{"compound": "Al3Co", "space_group": "P4/mmm", "method": "MACE-MPA-0 (machine-learned potential)", "second-order elastic constant C44 [GPa]": 6.96, "Poisson's ratio (Hill)": 0.384}
{"compound": "GaAl3B2N6", "space_group": "P3m1", "method": "PET-MAD-S 1.6 (machine-learned potential)", "second-order elastic constant C44 [GPa]": 114.9, "Poisson's ratio (Hill)": 0.302, "HV (empirical estimate) [GPa]": 16.14, "vL (polycrystal) [km s⁻¹]": 9.835, "polycrystalline transverse sound velocity [km s⁻¹]": 5.240, "elastic Debye temperature θD [K]": 834.5}
{"compound": "SnCu4As10", "space_group": "R3m", "method": "MACE-MPA-0 (machine-learned potential)", "second-order elastic constant C44 [GPa]": 13.93}
{"compound": "rock-salt TiN", "space_group": "Fm-3m", "experiment": "C44 = 163 GPa (cubic), Poisson's ratio = 0.25, longitudinal speed of sound = 9.4 km/s (Brillouin scattering), transverse speed of sound = 5.72 km/s (Brillouin scattering), Debye temperature = 636 K (B1, calorimetric, computed per mole of metal atoms only, low-temperature specific heat)", "method": "DFT (r2SCAN)", "second-order elastic constant C44 [GPa]": 181.6, "Poisson's ratio (Hill)": 0.220, "vL (polycrystal) [km s⁻¹]": 10.25, "polycrystalline transverse sound velocity [km s⁻¹]": 6.141, "elastic Debye temperature θD [K]": 955.9}
{"compound": "Zr4HfO10", "space_group": "I4/mmm", "method": "SevenNet-l3i5+D3(BJ) (machine-learned potential)", "second-order elastic constant C44 [GPa]": 64.54, "Poisson's ratio (Hill)": 0.327, "vL (polycrystal) [km s⁻¹]": 7.219, "polycrystalline transverse sound velocity [km s⁻¹]": 3.659, "elastic Debye temperature θD [K]": 547.3}
{"compound": "antifluorite lithium telluride", "space_group": "Fm-3m", "method": "PBE+D3(BJ)", "second-order elastic constant C44 [GPa]": 23.27, "Poisson's ratio (Hill)": 0.229, "vL (polycrystal) [km s⁻¹]": 3.929, "polycrystalline transverse sound velocity [km s⁻¹]": 2.330, "elastic Debye temperature θD [K]": 277.0}
{"compound": "CdPb2SeTe2", "space_group": "P3m1", "system": "under 3 GPa", "method": "DFT-LDA", "second-order elastic constant C44 [GPa]": 38.56, "Poisson's ratio (Hill)": 0.339, "vL (polycrystal) [km s⁻¹]": 3.429, "polycrystalline transverse sound velocity [km s⁻¹]": 1.691, "elastic Debye temperature θD [K]": 187.6}
{"compound": "rock-salt titanium carbide", "experiment": "C44 = 178 GPa (single crystal, 298 K), Poisson's ratio = 0.19 (ceramic, 298 K, hot-pressed, pulse echo overlap), longitudinal speed of sound = 10.12 km/s (ceramic, ultrasonic pulse-echo), transverse speed of sound = 6.1 km/s (ceramic, 96% dense, pulse-echo ultrasonic), Debye temperature = 845 K (calorimetric)", "method": "DFT (PBEsol)", "second-order elastic constant C44 [GPa]": 174.4, "Poisson's ratio (Hill)": 0.211, "vL (polycrystal) [km s⁻¹]": 10.19, "polycrystalline transverse sound velocity [km s⁻¹]": 6.162, "elastic Debye temperature θD [K]": 944.3}
{"compound": "MoNb2Ta2C5", "space_group": "R-3m", "method": "PET-MAD-S 1.6 (machine-learned potential)", "second-order elastic constant C44 [GPa]": 189.8, "Poisson's ratio (Hill)": 0.288, "vL (polycrystal) [km s⁻¹]": 6.394, "polycrystalline transverse sound velocity [km s⁻¹]": 3.489, "elastic Debye temperature θD [K]": 520.1}
{"compound": "sodium niobate", "space_group": "R3c", "method": "PET-OMat-S (machine-learned potential)", "second-order elastic constant C44 [GPa]": 32.73, "Poisson's ratio (Hill)": 0.309, "vL (polycrystal) [km s⁻¹]": 6.051, "polycrystalline transverse sound velocity [km s⁻¹]": 3.184, "elastic Debye temperature θD [K]": 455.6}
{"compound": "Al2LaYO6", "space_group": "P-3m1", "system": "keeping the YLuAl2O6 lattice", "method": "MACE-MPA-0 (machine-learned potential)", "second-order elastic constant C44 [GPa]": 130.3, "Poisson's ratio (Hill)": 0.364, "vL (polycrystal) [km s⁻¹]": 7.492, "polycrystalline transverse sound velocity [km s⁻¹]": 3.461, "elastic Debye temperature θD [K]": 510.9}
{"compound": "GeSi2", "space_group": "I-4m2", "method": "GFN1-xTB (tight binding)", "second-order elastic constant C44 [GPa]": 50.89, "Poisson's ratio (Hill)": 0.279, "HV (empirical estimate) [GPa]": 6.266, "vL (polycrystal) [km s⁻¹]": 6.572, "polycrystalline transverse sound velocity [km s⁻¹]": 3.638, "elastic Debye temperature θD [K]": 425.9}
{"compound": "Al2PAs", "space_group": "P3m1", "method": "PET-OMat-S+D3(BJ) (machine-learned potential)", "second-order elastic constant C44 [GPa]": 34.95, "Poisson's ratio (Hill)": 0.276, "HV (empirical estimate) [GPa]": 6.367, "vL (polycrystal) [km s⁻¹]": 6.635, "polycrystalline transverse sound velocity [km s⁻¹]": 3.693, "elastic Debye temperature θD [K]": 440.5}
{"compound": "Ga2CuInO4", "space_group": "P-6m2", "method": "MACE-MPA-0 (machine-learned potential)", "second-order elastic constant C44 [GPa]": 31.11, "Poisson's ratio (Hill)": 0.309, "vL (polycrystal) [km s⁻¹]": 5.601, "polycrystalline transverse sound velocity [km s⁻¹]": 2.947, "elastic Debye temperature θD [K]": 423.6}
{"compound": "WTa2Si3C6", "space_group": "P3m1", "method": "PET-OMAD-S (machine-learned potential)", "second-order elastic constant C44 [GPa]": 50.07}
{"compound": "MnFe4", "space_group": "I4/mmm", "method": "PET-OMat-S (machine-learned potential)", "second-order elastic constant C44 [GPa]": 110.6, "Poisson's ratio (Hill)": 0.168, "vL (polycrystal) [km s⁻¹]": 4.045, "polycrystalline transverse sound velocity [km s⁻¹]": 2.555, "elastic Debye temperature θD [K]": 375.5}